DFT results

When K2O9Si4 (P6_3/m) is calculated with HSE06, the formation enthalpy is -2.73 eV atom⁻¹. In experiments on K2O9Si4 (triclinic, P-1), the formation enthalpy is -4315.8 kJ/mol (298 K).

When ordered Hf0.5Zr0.5O2 (P2_1/c) is calculated with r²SCAN+rVV10, the formation enthalpy is -3.77 eV atom⁻¹.

We ran r²SCAN+rVV10 on GdO3Sc (Pnma) and found that its formation enthalpy is -3.87 eV atom⁻¹.

When Cu7Sn4ReSe4S8 (P1) is calculated with r²SCAN, the formation enthalpy is -0.31 eV atom⁻¹.

We ran r²SCAN on N3Ti4 (C2/m) and found that its formation enthalpy is -1.77 eV atom⁻¹.

We ran r²SCAN+rVV10 on Ag2AuBr6 (P2_1/c) and found that its formation enthalpy is -0.28 eV atom⁻¹.

When Ag8Bi7F32Os (C2/m) is calculated with r²SCAN0, the formation enthalpy is -2.07 eV atom⁻¹.

When Tm2GeO5 (Pnma) is calculated with r²SCAN, the formation enthalpy is -3.25 eV atom⁻¹.